First-principles data

## gaseous NH2Br⁺, doublet, cation of: bromoamine
ωB97X-D3(BJ) results
Hirshfeld charge on N: 0.01 e
per-atom H Hirshfeld charge: 0.23 e
Hirshfeld charge on Br: 0.53 e
Hirshfeld spin population on the N atom: 0.51
spin population (Hirshfeld) of each hydrogen atom: 0.02
Hirshfeld spin population on the Br atom: 0.45

## Br + Tc system (two neutral atoms in free space), classical trajectories on the repulsive branch of the lowest potential curve found, at the stated c.m. energy
scalar-relativistic LDA results
remark: not checked against measurements
MTCS at 100 eV: 4.55 Å²
MTCS at 300 eV: 2.93 Å²
MTCS at 1000 eV: 1.58 Å²
MTCS at 3000 eV: 0.833 Å²

## alumina (Al<sub>2</sub>O<sub>3</sub>) [No. 167], corundum structure, uniaxial tension along [10-1-1], all other stress components relaxed
DFT-r2SCAN results
length of the most stretched Al–O bond at 10% tensile strain: 2.274 angstrom
length of the most stretched Al–O bond at 11.2% tensile strain: 2.336 angstrom
length of the most stretched Al–O bond at 12.5% tensile strain: 2.398 angstrom

## wurtzite AlN with 16.7% Be and 16.7% Si on the cation sublattice, cell and ions relaxed to zero stress, single Al<sub>32</sub>Be<sub>8</sub>Si<sub>8</sub>N<sub>48</sub> SQS cell
DFT-HSE06 results
longitudinal wave velocity along the c axis at constant electric displacement: 11.15 km s⁻¹

## CH3N(CH3)CH2CNCH3 adsorbed on Si-terminated CoSi2(111)
rev-vdW-DF2 results
shortest N-Si distance (adsorbate N, surface Si): 1.79 angstrom
shortest C-Co distance (adsorbate C, surface Co): 1.99 angstrom
shortest C-Si distance (adsorbate C, surface Si): 2.01 angstrom
longest C–N bond in the adsorbed species: 1.51 angstrom
intra-adsorbate C–C bond length: 1.52 angstrom

## XeF<sub>2</sub> adsorbate on a substrate-free MoS<sub>2</sub> monolayer, molecular adsorption, coverage 0.72 nm⁻²
r²SCAN+rVV10 results
surface preparation energy (distortion to the adsorption geometry): 0.00 eV
adsorbate strain energy (distortion/interaction analysis): 0.00 eV
adsorbate-surface interaction energy E<sub>int</sub> at the adsorbed geometry: -0.27 eV
non-local dispersion part of the adsorption energy: -0.19 eV
ΔE<sub>ZPE</sub> on adsorption: 0.01 eV
largest harmonic wavenumber of the adsorbed species: 537 cm-1

## clean molybdenum (110) surface, H2O adsorbed on a full inhibitor layer of aniline (bound by aniline → C6H6N* + ½ H2; 2.6 per nm²), 1.54 nm² supercell
optB88-vdW//r²SCAN+rVV10 results
remark: r2SCAN+rVV10 missed its lab check on layers' densities and losses
E<sub>ads</sub> of the molecule (negative = bound): -0.29 eV

## F_i in a-InGaZnO<sub>4</sub>, fluoride site at q = -1, bond lengths F–Zn 2.03 and 2.06 Å, F–In 2.23 Å, E<sub>F</sub> at the CBM, relative to ½F<sub>2</sub>
HSE06 (relaxed in HSE06) results
remark: a learned potential made the glass; not checked against measurements; one site in one model
formation energy in charge state -1: -3.57 eV

## adsorbate-free Co(0001), surface Co atom (bonded to 9 Co, and to C of the adsorbate; 0.2 Å above the adsorbate-free surface's top heavy atom; one of 2 alike) beside reacted W(CO)6 (split into C5O5W (on Co) and CO (on Co)), areal coverage of 1.19 per square nanometer
r²SCAN ΔSCF on r²SCAN+rVV10 geometries results
remark: its lab check passed, but had no case like this; other products may be lower; about the mean of a spin-split line
Co 2p3/2 binding energy shift relative to the substrate peak: -0.21 eV
initial-state contribution to the substrate-referenced cobalt 2p3/2 binding-energy shift: -0.21 eV
Co 2p3/2 final-state shift vs. the substrate line: 0.00 eV

## polar orthorhombic (Pca21) HfO2 with Mg on 3.12% of the cation sites and compensating vacancies on 1.56% of the O sites, stress-free, one quasi-random Hf31MgO63 cell
r²SCAN+rVV10 results
average volume per cation: 33.10 Å3
⟨δ<sub>polar</sub>⟩ of the anions from fluorite sites: 0.274 angstrom

## tetragonal (P42/nmc) ZrO2 with Ce on 6.25% of the cation sites, clamped to the polar phase's (001) plane at +2% biaxial strain, in its own lowest orientation, one quasi-random Zr30Ce2O64 cell
r²SCAN+rVV10 results
remark: the tetragonal cell is distorted, and is tetragonal only on average
effective coordination number of cerium: 6.6
mean bond length at Ce sites: 2.258 angstrom
effective coordination number of zirconium: 6.4
mean bond length at Zr sites: 2.137 angstrom
effective coordination number of oxygen: 3.3
mean bond length at O sites: 2.146 angstrom

## α-cristobalite SiO2(101) with 2.4 OSiMe3 and 2.4 OH per nm², etch step (*O)Si(CH3)3 + SF4(g) → (*O)SiF(CH3)2 + CH3(SF3)(g) (SF4 replacing CH3), 1.63 nm² cell
HSE06-D3(BJ)//r²SCAN+rVV10 results
remark: not checked against measurements
reactant adsorption energy before reaction (negative means binding): -0.26 eV
ΔE<sub>r</sub> from isolated reactants to desorbed products: -1.89 eV
reaction energy from the separated reactants to the separated products, at the best site found: -2.14 eV
E(adsorbed products) − E(separated reactants): -2.48 eV

## non-crystalline In-Zn oxide of metal composition In:Zn = 2:1, In atom (neighbours O at 2.04, 2.12, 2.18, 2.25, 2.26 and 2.60 Å; nearest metal In at 3.14 Å; 5.74 Å from the defect) at an O vacancy (charge +1; the missing O was bonded to 1 In and 3 Zn; nearest metals Zn at 1.9 Å, Zn at 2.4 Å, In at 2.4 Å, Zn at 2.5 Å and In at 3.3 Å)
DFT-r2SCAN results
remark: a learned potential made the glass; this form is never the stable one in HSE06
N<sub>s</sub>↑ − N<sub>s</sub>↓ in the atom's PAW sphere: 0.002 electrons
p-orbital spin population in the atom's PAW sphere: 0.001 electrons
d-orbital spin population in the atom's PAW sphere: 0.001 electrons

## In-doped ZnO (P63mc, 1.39% of Zn sites substituted, 5.9×10²⁰ cm⁻³), periodically repeated neutral dopants, lattice constants fixed at the undoped r2SCAN values, no SOC
TASK on r²SCAN geometries results
remark: the same calculation in HSE06 missed its lab check
optical effective mass for E ∥ c (pure host, rigid bands, equal electron count): 0.386 m₀
conductivity effective mass perpendicular to c (pristine host, rigid-band model, same electron density): 0.404 m₀

## amorphous In-Ga-Zn-O (In:Ga:Zn = 2:1:1), O atom (bonded to 3 In and 1 Ga at 1.84 to 2.61 Å), pristine structure from quench run 3
r²SCAN with semicore states results
remark: such values missed their lab check; a learned potential made the glass
C_Q(¹⁷O): 4.83 MHz

## polar orthorhombic (Pca21) ZrO2 with Dy on 12.5% of the cation sites and compensating vacancies on 3.12% of the O sites, stress-free, one quasi-random Zr28Dy4O62 cell, single domain, axis 1 the long one and 3 along the polarization as counted from fluorite
DFT (LDA) results
remark: not checked against measurements; a more distorted form of the stress-free polar phase is lower
e<sub>33</sub>: -1.09 C/m²
e<sub>31</sub>: 1.20 C/m²
e<sub>32</sub>: -1.11 C/m²
e<sub>15</sub>: 0.16 C/m²
e<sub>24</sub>: 0.93 C/m²

## bare TiN(100), ordered monolayer of the thiol C10H5F17S (R-SH → RS* + ½ H2, R = 1H,1H,2H,2H-perfluorodecyl), 3.74 molecules per nm², 2 per cell
optB88-vdW on rev-vdW-DF2 geometries results
remark: this kind of calculation missed its lab check; such changes were mostly too negative; noisy by about 0.05 eV
overlayer-induced change in work function ΔW: 2.54 eV

## the gas-phase dissociative electron attachment e⁻ + HC3N → C2H⁻ + CN, parent molecule: cyanoacetylene
B2GP-PLYP-D3(BJ)//ωB97X-D3(BJ) results
remark: not checked against measurements
E<sub>th</sub> (thermochemical, 0 K): 3.83 eV

## an isolated pair of neutral H and Fe atoms, lowest electronic state found, relative to the separate atoms
scalar-relativistic MP2 results
remark: not checked against measurements
V(r = 0.6 Å): 32.96 eV
V(r = 0.7 Å): 18.41 eV
V(r = 0.8 Å): 10.24 eV
V(r = 0.9 Å): 5.301 eV
V(r = 1 Å): 2.563 eV

## hydroxylated m-HfO<sub>2</sub>(-111) with 2.3 terminal and 2.3 bridging OH groups per nm², band of the bend of OH bonded to two Hf (the 3rd highest in wavenumber of 5 such; one mode per cell) at the reacting site after the step O-H* + HfCl4 → O-HfCl3* + HCl, cell area 1.3 nm²
DFT-PBEsol results
remark: not checked against measurements; the product may have lower forms
IR intensity per cell from the dynamic dipole normal to the surface: 67 km/mol

## reaction 20 Mo(s) + Mo((CH3)3CN)2Cl2(g) → MoCl2(s) + 8 Mo2C(s) + 2 Mo2N(s) + 9 H2(g)
RPBE//rev-vdW-DF2 results
remark: this method missed its lab check, putting depositions too far uphill
reaction energy from total electronic energies: 0.10 eV
reaction Gibbs energy at 200 °C with all gaseous species at partial pressures of 1 bar: -6.28 eV
reaction Gibbs energy at 300 °C with all gaseous species at partial pressures of 1 bar: -7.16 eV
reaction Gibbs energy at 400 °C with all gaseous species at partial pressures of 1 bar: -8.07 eV

## bixbyite In2O3 [Ia-3], As on In's site, S6-symmetric In site, charge +2, no free-carrier scattering, 1e20 defects/cm³
PBEsol (partly with r²SCAN force constants) + T-matrix and Boltzmann transport results
remark: the same calculation in r2SCAN missed its lab check on dopants that give free carriers
average mass-only phonon-defect scattering rate at 0.5 THz: 0.0020 ns⁻¹
average mass-only phonon-defect scattering rate at 1 THz: 0.032 ns⁻¹
average mass-only phonon-defect scattering rate at 1.5 THz: 0.17 ns⁻¹
average mass-only phonon-defect scattering rate at 2 THz: 0.61 ns⁻¹
average mass-only phonon-defect scattering rate at 3 THz: 7.1 ns⁻¹
average mass-only phonon-defect scattering rate at 4 THz: 13 ns⁻¹

## the gas-phase reaction Mo(nPr)F5 → MoF5 + nPr
a collision-limit estimate on ωB97M(2)//PBE0-D3(BJ) results
remark: not checked against measurements
log10 of an upper bound on the high-pressure rate constant in s⁻¹ at 200 °C: 8.0
log10 of an upper bound on the high-pressure rate constant in s⁻¹ at 300 °C: 10.1
log10 of an upper bound on the high-pressure rate constant in s⁻¹ at 400 °C: 11.7

## pristine NiSi(010) in the Pnma setting with b as the smallest lattice parameter, Cl atom (bonded to S, and to Ni of the surface; one of 2 alike) of intact adsorbed SOCl2, areal coverage of 0.89 per square nanometer
RPBE ΔSCF on r²SCAN+rVV10 geometries results
remark: not checked against measurements; the thin slab distorts; the surface is metastable, as it has a lower form; at best metastable, as a reacted form is lower
Cl 2p3/2 binding energy shift relative to Cl bonded to S in gas-phase SOCl<sub>2</sub> (work function of the adsorbate-free surface added): -3.66 eV

## gas-phase dissociative ionization e⁻ + TeCl(NMe2) → TeCl + NMe2⁺ + 2 e⁻
ωB97M-V//ωB97X-D3(BJ) results
remark: not checked against measurements; a ground state's spin is unsure; the ion is taken intact, though it has a lower isomer
E<sub>th</sub> (thermochemical, 0 K): 10.74 eV

## dissociation of adsorbed Al(C<sub>2</sub>H<sub>5</sub>)<sub>2</sub>Cl into adsorbed Al(C<sub>2</sub>H<sub>5</sub>)Cl and C<sub>2</sub>H<sub>5</sub> on the Al-terminated Al<sub>3</sub>Ta(110) surface
RPBE//rev-vdW-DF2 results
remark: no saddle was found on the path
energy barrier of the proposed pathway from the adsorbed reactant: 0.04 eV
energy of the highest point on the proposed path relative to the gas-phase reactant: -0.48 eV

## wurtzite aluminum nitride [No. 186], O incorporated on the N sublattice neighboring O incorporated on the N sublattice (O<sub>N</sub>–O<sub>N</sub>), minimum-energy configuration at every charge state
DD-r²SCAN results
remark: the pair may not be bound; not checked against measurements
(2+/0) CTL above the VBM: 4.89 eV
rate of change with pressure of E<sub>T</sub> − E<sub>V</sub> for the (+2/0) level: 20 meV/GPa
pressure coefficient of E<sub>C</sub> − ε(+2/0): 24 meV/GPa

## Sn + Tl system (two neutral atoms in free space), unrestricted formalism, lowest electronic state obtained
scalar-relativistic r²SCAN results
⟨S²⟩(R = 1.5 Å): 0.76
⟨S²⟩(R = 1.6 Å): 0.76
⟨S²⟩(R = 1.8 Å): 0.76
⟨S²⟩(R = 2 Å): 0.76
⟨S²⟩(R = 2.2 Å): 3.76
⟨S²⟩(R = 2.4 Å): 3.76

## entrance-channel complex of the gas-phase MoCl<sub>4</sub> + SiH<sub>2</sub>I<sub>2</sub> → MoCl<sub>3</sub>I + SiH<sub>2</sub>ClI exchange reaction, total spin 1
ωB97M-V//ωB97X-D3(BJ) results
remark: not checked against measurements
H(298 K) − ΣH(free reactants, 298 K): -19.4 kJ/mol

## an isolated pair of neutral Ne and Ba atoms, lowest electronic state found, relative to the separate atoms
scalar-relativistic PBE0 results
remark: not checked against measurements
V(r = 3.25 Å): 0.085 eV
V(r = 3.5 Å): 0.051 eV

## amorphous Ga-Zn oxide (Ga:Zn = 5:1), Ga atom (with a share of the trapped electrons; neighbours O at 1.92, 2.07 and 2.16 Å; H at 1.70 Å; nearest metal Ga at 2.54 Å; 1.17 Å from the defect) at an O vacancy holding one H (charge -1; as H on metal; the missing O was bonded to 2 Ga and 1 Zn; nearest metals Ga at 1.2 Å, Ga at 1.8 Å, Zn at 2.5 Å, Ga at 3.3 Å and Ga at 3.3 Å)
HSE06 on r²SCAN geometries results
remark: such values missed their lab check; a learned potential made the glass; metals trap two of the electrons, and in HSE06 such forms are almost never as stable as charge +1; the sign means little, as η is near 1
quadrupole interaction constant C_Q of the ⁷¹Ga nucleus: 22.5 MHz
quadrupole asymmetry parameter η: 0.90

## wurtzite Al<sub>0.67</sub>Sc<sub>0.33</sub>N with 2.08% Mg and 2.08% Hf on the cation sublattice, cell and ions relaxed to zero stress, single Al<sub>30</sub>Sc<sub>16</sub>HfMgN<sub>48</sub> SQS cell
r²SCAN+rVV10 results
mean in-plane Born effective charge of Al (plane normal to c): 2.64 e
mean transverse (Born) effective charge Z*<sub>T</sub> of Al for displacement and polarization along c: 2.77 e
mean in-plane Born effective charge of Sc (plane normal to c): 2.99 e
mean transverse (Born) effective charge Z*<sub>T</sub> of Sc for displacement and polarization along c: 3.25 e
mean in-plane Born effective charge of Mg (plane normal to c): 1.83 e
mean transverse (Born) effective charge Z*<sub>T</sub> of Mg for displacement and polarization along c: 1.92 e